Simulation summary

1. bixbyite In2O3 (space group Ia-3), Al on In's site, site 8a at 0 0 0: r2SCAN with HSE06 band edges 300 K emission peak width (FWHM) for capture of a CBM electron by the +1 charge state 0.55 eV
2. monoclinic ScRe$_2$O$_6$ (11$\bar{1}$) (space group P2$_1$/c, No. 14), outermost layer O, subsurface 2 O: r2SCAN directionally averaged tensile surface stress 0.9 N/m
3. Ge$_{0.375}$V$_{0.625}$O$_2$ (space group P4$_2$/mnm, No. 136), configurationally random alloy: r2SCAN+U mixing energy per atom (ΔE$_{mix}$) -4.2 meV atom⁻¹, regular-solution interaction parameter -0.054 eV per shared site, net spin magnetization 0.21 μ_B/atom, crystallographic density D$_x$ 5.24 g/cm³, (V − V$_{Vegard}$)/V$_{Vegard}$ -0.2 %
4. monoclinic MnTeSe$_4$ (space group C2/m, No. 12): r2SCAN+rVV10 layer thickness between outermost atomic planes 3.15 Å, basal spacing of the crystal 5.98 Å, minimum interlayer atom–atom distance 3.65 Å
5. monoclinic Sc$_8$PtAu$_2$ (space group C2/m, No. 12), neutral $\mathrm{V_{Sc}}$, Wyckoff position 4i (0.09, 0, 0.45), Sc-rich limit: r2SCAN unrelaxed E$_{form}$ 2.10 eV, variation of the total magnetic moment 1.9 Bohr magnetons
6. monoclinic Zn$_2$Sn$_2$As$_3$N (space group C2, No. 5), $\mathrm{Li_{Zn}}$: HSE06 acceptor ionization energy (1-/0) 0.01 eV, (1-/0) charge transition level below the CBM 0.27 eV
7. Bi4Ti3O12 (space group Pc), interstitial Ti: HSE06 (2+/4+) charge transition level above the VBM 2.86 eV, (2+/4+) charge transition level below the CBM 0.97 eV
8. CrB-type calcium monosilicide (001), outermost layer CaSi, subsurface CaSi: r2SCAN Ca surface-atom displacement along the outward normal, referenced to the slab center 0.24 Å, Si surface-atom displacement along the outward normal, referenced to the slab center 0.07 Å
9. zinc-blende GaAs (space group F-43m), Si on Ga's site next to interstitial H: HSE06 (remark: shallow levels aren't counted) max. stable charge state 2 e, lowest stable net charge 0 e
10. trigonal KNaThF$_6$ (10$\bar{1}$0) (space group P$\bar{3}$, No. 147), outermost layer F, subsurface a half layer of Na and F, from the bulk band edges: r2SCAN electron affinity χ 0.73 eV
11. monoclinic Pd$_2$P$_2$O$_7$ (palladium pyrophosphate) (space group C2/c, No. 15), (001) slab, outermost layer a half layer of Pd, subsurface 2 O, from the bulk band edges: r2SCAN valence band maximum below the vacuum level 7.16 eV
12. tetragonal ScCu$_5$Zn$_2$ (space group P4/mmm, No. 123): r2SCAN smallest copper–copper separation d$_{min}$ 2.50 Å, closest Cu–Zn contact distance 2.50 Å, closest Sc–Cu contact distance 2.67 Å
13. Ba4Ti3O10 (space group I4/mmm), (001) surface, ending in BaO over TiO2: r2SCAN directionally averaged tensile surface stress 1.0 N/m
14. tetragonal BaNb$_5$O$_8$ (001) (space group P4/m, No. 83), outermost layer Nb$_4$O$_4$, subsurface BaNbO$_4$ and, on the other side, outermost layer BaNbO$_4$, subsurface Nb$_4$O$_4$: r2SCAN average surface energy of the two slab faces 1.59 J/m^2, azimuthally averaged mean surface stress (tensile > 0) 1.9 N/m
15. tetragonal TiWN$_2$ (110) (space group P4/mmm, No. 123), outermost layer TiWN$_2$, subsurface TiWN$_2$: r2SCAN work function 3.27 eV
16. monoclinic Ca$_2$Al$_2$SiO$_7$ (C2AS) (space group P2$_1$, No. 4), (100) slab, outermost layer a half layer of Ca, subsurface Ca, from the bulk band edges: HSE06 electron affinity χ -1.66 eV
17. orthorhombic Mg$_2$CdSeS$_2$ (space group Cmc2$_1$, No. 36), $\mathrm{Pm_{Cd}}$, at the allowed chemical potentials that minimize its formation energy: r2SCAN+rVV10 with HSE06 band edges (remark: further charges may be stable) defect formation enthalpy with the Fermi energy at midgap 0.46 eV
18. monoclinic Li$_5$TaO$_5$ (space group C2/m, No. 12), $\mathrm{Co_{Li}}$, Wyckoff position 4i (0.29, 0, 0.15), at the chemical potential limit that most favours the defect: r2SCAN with HSE06 band edges E$_f$(q = +4, E$_F$ = E$_{VBM}$) -5.33 eV, E$_f$(q = +3, E$_F$ = E$_{VBM}$) -4.92 eV, E$_f$(q = +2, E$_F$ = E$_{VBM}$) -3.98 eV, E$_f$(q = +1, E$_F$ = E$_{VBM}$) -1.95 eV, E$_f$(q = 0, E$_F$ = E$_{VBM}$) 1.87 eV, E$_f$(q = -1, E$_F$ = E$_{VBM}$) 6.46 eV
19. alpha-quartz SiO2 (space group P3221), Al on Si's site next to interstitial Cu: PBE0 (remark: the host may rearrange around Al_Si–Cu_i(-2)) (2-/0) charge transition level above the VBM 7.19 eV
20. D024 ZrPd$_3$, dilute limit of Ir doping: r2SCAN (remark: it replaces Pd; with a chemical potential of -1.0 eV for the replaced atom) dissolution energy from the elemental solute -1.03 eV
21. pyrite-type ruthenium ditelluride, $\mathrm{V_{Te}}$, at the allowed chemical potentials that minimize its formation energy: r2SCAN with HSE06 band edges defect formation enthalpy with the Fermi energy at midgap 2.58 eV
22. SrRu2P2 (space group I4/mmm), dilute Al solute: r2SCAN (remark: it replaces P; with a chemical potential of -2.35 eV for the replaced atom) dissolution energy from the elemental solute -0.86 eV
23. bixbyite dysprosium oxide, $\mathrm{Mo_{i}}$: DD-RSH-CAM (remark: further charges may be stable) 300 K emission peak width (FWHM) for capture of a VBM hole by the +2 charge state 0.65 eV
24. Ga0.378Al0.622Sb (space group F-43m), random alloy: r2SCAN+rVV10 average Ga–Sb nearest-neighbor distance 2.65 Å, average Al–Sb nearest-neighbor distance 2.66 Å